Simulation summary

rev-vdW-DF2 predicts that CO adsorbed on Ir(111) precovered with 5.8 CO per nm² (1.03 nm² cell) (remark: this method missed its lab check on clean surfaces) has an adsorption energy (negative if bound) of -1.96 eV and a change in adsorption energy from the clean surface (positive if weaker) of 0.22 eV.
optB88-vdW//rev-vdW-DF2 predicts that Br adatom on Mo(110) precovered with 5.3 Br atoms per nm² (1.12 nm² cell) (remark: the same calculation in rev-vdW-DF2 missed its lab check on clean surfaces; the layer rearranges into a higher form than its reference, and a lower one may exist) has an adsorption energy (negative if bound) of -3.42 eV and a change in adsorption energy from the clean surface (positive if weaker) of 0.60 eV.
HSE06-D3//r2SCAN+rVV10 predicts that NH2 adsorbed on aminated monoclinic HfO2(001), with 3.8 bridging NH2 and 3.8 bridging OH per nm² (coverage 0.95 per nm², intact) (remark: not checked against measurements; the surface is metastable, as it has a lower form) has an adsorption energy (negative if bound) of -0.89 eV.
ωB97M-V//r2SCAN+rVV10 gives AlCl3 on the pristine TiO2-terminated (001) surface of tetragonal SrTiO3 (coverage 0.83 per nm², intact) (remark: not checked against measurements; partly dissociated, with a bond stretched by over 18%; the real surface's reconstruction is left out; counts from the monomer, though the vapour can be largely dimers) an adsorption energy (negative if bound) of -4.16 eV.
r2SCAN+rVV10 gives MoCl5 adsorbed on α-cristobalite SiO2(101) with a mixed termination of 2.4 trimethylsiloxy and 2.4 OH nm⁻² (coverage 0.61 per nm², intact) (remark: not checked against measurements; distant slab atoms move, so it may depend on the cell's size; one of several forms of this termination) an adsorption energy (negative if bound) of -0.81 eV.
rev-vdW-DF2 predicts that MoF6 adsorbed on bare CoSi2(111), ending in a Si-Co-Si trilayer (coverage 0.91 per nm², intact) (remark: not checked against measurements; partly dissociated, with a bond stretched by over 18%; distant slab atoms move, so it may depend on the cell's size; at best metastable, as a reacted form is lower in r2SCAN+rVV10) has an adsorption energy (negative if bound) of -1.88 eV.
RPBE//rev-vdW-DF2 predicts that cyclo-C(CH2CH3)CH2CH2CH2CH/NiAl(110) (Al/Ni termination) (remark: the same calculation in rev-vdW-DF2 missed its lab check) has an adsorption energy (negative if bound) of 0.31 eV and a formation energy (against CH4(g) and H2(g)) of 7.11 eV.
r2SCAN+rVV10 predicts that HCOOH adsorbate on a clean NiSi(010) substrate, space group Pnma (No. 62, standard setting), b shortest (coverage 0.89 per nm², intact) (remark: not checked against measurements; the thin slab distorts; the surface is metastable, as it has a lower form) has an adsorption energy (negative if bound) of -1.95 eV.
RPBE-D3//r2SCAN+rVV10 gives Zr(NEtMe)4 adsorbed on bare Cu2O(111) (coverage 0.81 per nm², intact) (remark: not checked against measurements; the surface is metastable, as it has a lower form) an adsorption energy (negative if bound) of -3.42 eV.
HSE06-D3//r2SCAN+rVV10 predicts that O3 adsorbed on Si0.5Ge0.5(100), with OH on each dimer's Si and H on its Ge, on alternate sides of the row (coverage 0.82 per nm², intact) (remark: not checked against measurements; the gap nearly closes, so it's sensitive to the cell and method; one random arrangement of the alloy; at best metastable, as a reacted form is lower in r2SCAN+rVV10; a bond of the surface opens) has an adsorption energy (negative if bound) of -1.00 eV.
optB88-vdW//rev-vdW-DF2 gives CH2CHCCH adsorbed on Al/Rh-terminated RhAl(110) (remark: the same calculation in rev-vdW-DF2 missed its lab check) an adsorption energy (negative if bound) of -2.16 eV and a formation energy (against CH4(g) and H2(g)) of 4.64 eV.
r2SCAN+rVV10 gives amorphous InGaZnO4 bearing 6.9 OH per nm², with adsorbed BCl3 (coverage 0.86 per nm², intact) (remark: not checked against measurements; one small patch, and a learned potential made the glass; the surface is metastable, as it has a lower form; a bond of the surface opens) an adsorption energy (negative if bound) of -2.42 eV.
vdW-DF2 gives SiH3Cl adsorbed on a bare TiN(100) slab (coverage 0.86 per nm², intact) (remark: the same calculation in r2SCAN+rVV10 missed its lab check; the program warned about an electronic state; at best metastable, as a reacted form is lower in r2SCAN+rVV10) an adsorption energy (negative if bound) of -0.37 eV.
vdW-DF2 gives MoCl5 adsorbed on a bare RuO2(110) slab (coverage 0.85 per nm², intact) (remark: the same calculation in r2SCAN+rVV10 missed its lab check; at best metastable, as a reacted form is lower in r2SCAN+rVV10) an adsorption energy (negative if bound) of -1.76 eV.
rev-vdW-DF2 gives ZnI2 adsorbed on Cu(111) (remark: this method missed its lab check; an adsorbate has partly split; close to its periodic image, so may depend on the cell's size; some starts fell apart, so it may be short-lived) an adsorption energy (negative if bound) of -1.90 eV and a formation energy (against Zn(s), HI(g) and H2(g)) of -3.18 eV.
r2SCAN+rVV10//rev-vdW-DF2 predicts that surface-bound SiH4 on (210)-oriented TiSi (silicon termination, axial lengths b < c < a) (remark: the same calculation in rev-vdW-DF2 missed its lab check) has an adsorption energy (negative if bound) of -1.20 eV.
r2SCAN+rVV10//rev-vdW-DF2 predicts that NH3 adsorbed on Ru(0001) precovered with 1.3 chd per nm² (1.59 nm² cell, chd: 1,3-cyclohexadiene) (remark: the same calculation in rev-vdW-DF2 missed its lab check on clean surfaces; the search may have missed a lower arrangement of the layer) has an adsorption energy (negative if bound) of -1.11 eV.
rev-vdW-DF2 gives CH3Cl on the (0001) surface of cobalt (remark: this method missed its lab check) an adsorption energy (negative if bound) of -0.47 eV and a formation energy (against CH4(g), HCl(g) and H2(g)) of 0.38 eV.
r2SCAN+rVV10//rev-vdW-DF2 gives SiI4 adsorbed on Si-terminated Mo5Si3(110) (remark: the same calculation in rev-vdW-DF2 missed its lab check) an adsorption energy (negative if bound) of -2.64 eV and a formation energy (against HI(g), SiH4(g) and H2(g)) of -5.40 eV.
ωB97M-V//r2SCAN+rVV10 gives C2H6 adsorbed on Si(100)-(2×1), with one Cl on each dimer atom (coverage 0.85 per nm², intact) (remark: not checked against measurements) an adsorption energy (negative if bound) of -0.19 eV.
HSE06-D3//r2SCAN+rVV10 predicts that Al(NMe2)3 adsorbed on bare Ge(100), with buckled dimers (p(2×2)) (coverage 0.78 per nm², intact) (remark: the same calculation in r2SCAN+rVV10 missed its lab check; counts from the monomer, though the vapour can be largely dimers) has an adsorption energy (negative if bound) of -2.85 eV.
optB88-vdW//rev-vdW-DF2 gives Al(CH3CH(CH2)CH3)2(acac) adsorbed on the Al/Sc-terminated Al3Sc(111) surface (acac: acetylacetonate) (remark: the same calculation in rev-vdW-DF2 missed its lab check) an adsorption energy (negative if bound) of -1.73 eV and a formation energy (against Al(s), CH4(g), H2O(g) and H2(g)) of 6.40 eV.
RPA@PBEsol//r2SCAN+rVV10 gives TiCl4 adsorbed at the bare (0001) face of α-Al2O3 (coverage 0.73 per nm², intact) (remark: not checked against measurements; partly dissociated, with a bond stretched by over 18%) an adsorption energy (negative if bound) of -3.08 eV.
r2SCAN+rVV10 gives acetic acid adsorbed on fluorinated monoclinic ZrO2(-111), with 18.0 F per nm² (coverage 0.75 per nm², intact) (remark: not checked against measurements; the surface is metastable, as it has a lower form; a bond of the surface opens) an adsorption energy (negative if bound) of -1.44 eV.
optB88-vdW//rev-vdW-DF2 predicts that N2 adsorbed on Si-terminated NbSi2(10-12) (remark: the same calculation in rev-vdW-DF2 missed its lab check) has an adsorption energy (negative if bound) of -0.44 eV and a formation energy (against NH3(g) and H2(g)) of 1.11 eV.
HSE06-D3//r2SCAN+rVV10 predicts that Si(OEt)4 adsorbed on bare rutile TiO2(110) (coverage 0.87 per nm², intact) (remark: not checked against measurements; depends on the slab's thickness; at best metastable, as a reacted form is lower in r2SCAN+rVV10) has an adsorption energy (negative if bound) of -2.35 eV.
rev-vdW-DF2//r2SCAN+rVV10 predicts that HfCp(NMe2)3 adsorbed on 4H-SiC(0001), with one H on each top Si atom (coverage 1.02 per nm², intact) (remark: not checked against measurements) has an adsorption energy (negative if bound) of -0.58 eV.
r2SCAN+rVV10//rev-vdW-DF2 gives cyclo[CH2CH2CH2CH2CH2] adsorbed on MoSi2(112), tetragonal polymorph, Si-terminated (remark: the same calculation in rev-vdW-DF2 missed its lab check) an adsorption energy (negative if bound) of -0.44 eV and a formation energy (against CH4(g) and H2(g)) of 3.49 eV.
r2SCAN+rVV10//rev-vdW-DF2 predicts that HN(CH3)2 on the (111) surface of nickel (remark: the same calculation in rev-vdW-DF2 missed its lab check) has an adsorption energy (negative if bound) of -1.32 eV and a formation energy (against CH4(g), NH3(g) and H2(g)) of 0.79 eV.
r2SCAN+rVV10 predicts that hexafluorobutadiene adsorbed on hydroxylated hexagonal La2O3(0001), with 10.0 OH per nm² (coverage 0.83 per nm², intact) (remark: not checked against measurements; one of several forms of this termination; the surface is metastable, as it has a lower form; a bond of the surface opens) has an adsorption energy (negative if bound) of -1.72 eV.
ωB97M-V//r2SCAN+rVV10 gives SiMe3Cl adsorbed on a free monolayer of MoS2 (coverage 0.72 per nm², intact) (remark: not checked against measurements) an adsorption energy (negative if bound) of -0.46 eV.
r2SCAN+rVV10//rev-vdW-DF2 gives cyclo[CH2CH2CH2CH2CH2] adsorbed on N-terminated ε-TaN(10-11) (remark: the same calculation in rev-vdW-DF2 missed its lab check) an adsorption energy (negative if bound) of -0.92 eV and a formation energy (against CH4(g) and H2(g)) of 3.00 eV.